First-principles data

When the Cu2SiTe3(1 1 0) surface (Cc, no. 9) is calculated with r2SCAN meta-GGA, the surface energy is 0.3 J m-2.
When Ni2SnSb (Pmma) is calculated with r2SCAN+rVV10, the rigidity modulus is 60 GPa and the Young's modulus E is 157 GPa.
When the (1 0 2) facet of strontium protactinium nitride Sr2PaN3 (Fddd, no. 70) is calculated with r2SCAN+rVV10, the surface energy is 1.1 J m-2.
We ran r2SCAN+rVV10 on As4S3 (P21/m, no. 11) and found that its E_compound − E_competing phases is 22 meV atom⁻¹.
We ran r2SCAN meta-GGA on the tantalum niobium indium sulfide Ta7Nb2InS2 (P4/mmm, no. 123) and found that its theoretical density is 11.66 g/cm³, its atomization energy per atom is 6.76 eV/atom and its DOS at the Fermi level is 0.694 per eV per atom.
When GeB39P40 (P-4, no. 81) is calculated with r2SCAN+rVV10, the rigidity modulus is 149 GPa and the Young's modulus E is 346 GPa.
When Cs2Rb6K6Si4Te3F24 (I4mm, no. 107) is calculated with r2SCAN meta-GGA, the magnetic moment per atom is 0.0 Bohr magnetons per atom.
When TmCu3I3Cl3 (C2/m, no. 12) is calculated with HSE06 hybrid DFT (remark: 4f levels left out), the theoretical Eg (direct) is 3.12 eV and the theoretical E_gap with SO coupling is 2.72 eV.
We ran r2SCANh on CaCu2GeS4 (I-42m, no. 121) and found that its theoretical Eg (direct) is 2.45 eV, its theoretical E_gap with SO coupling is 2.35 eV, its theoretical density is 3.74 g/cm³ and its E_compound − E_competing phases is 48 meV atom⁻¹.
When intermetallic CoNi2Ga3 (P-3m1, no. 164) is calculated with r2SCAN meta-GGA, the B0 is 169 GPa.
We ran r2SCAN meta-GGA on interstitial hydrogen in chalcopyrite MgSnAs2 and found that its relaxation volume Ω_rel of an interstitial hydrogen atom is 14.3 Å3 and its change in total magnetization of the cell upon insertion of one H atom is 0.00 μ_B.
We ran r2SCAN+U on CaV4O8 (Cm) and found that its V/N is 11 A^3/atom.
We ran HSEsol on the magnesium beryllium indium telluride Mg7Be15In2Te24 (P1, no. 1) and found that its enthalpy of formation is -0.6 eV/atom.
We ran r2SCAN meta-GGA on Ni6GeSi2 (P-62m, no. 189) and found that its theoretical density is 8.04 g/cm³, its E_compound − E_competing phases is 28 meV atom⁻¹, its atomization energy per atom is 4.99 eV/atom and its DOS at the Fermi level is 0.32 per eV per atom.
When interstitial hydrogen in InAl3Sb3As (Pmc21, no. 26) is calculated with r2SCAN, against HSE06's band edges, the donor ionisation energy (EC − ED) is 0.96 eV, the acceptor transition level relative to the valence band maximum is 0.10 eV, the distance of the deepest charge transition level from the closer band edge is 0.10 eV and the formation energy of H_i⁺ at the VBM is 1.63 eV.
When intermetallic ScHf3Co2 (Fd-3m, no. 227) is calculated with r2SCAN meta-GGA, the theoretical density is 10.84 g/cm³, the E_compound − E_competing phases is 145 meV atom⁻¹, the atomization energy per atom is 5.56 eV/atom and the DOS at the Fermi level is 0.93 per eV per atom.